crystal	system	functional	remark	shortest bond from adsorbate O to surface Zn [Å]	shortest bond from adsorbate C to surface O [Å]	largest change in W-C bond length on adsorption [Å]	largest change in C-O bond length on adsorption [Å]
hydroxylated wurtzite ZnO(0001) (5.6 bridging OH per nm²) with adsorbed W(CO)6	molecular adsorbate, areal density 0.92 nm⁻²	r2SCAN+rVV10	the slab has an unscreened polarization field; a bond of the surface opens	2.00	1.30	0.227	0.126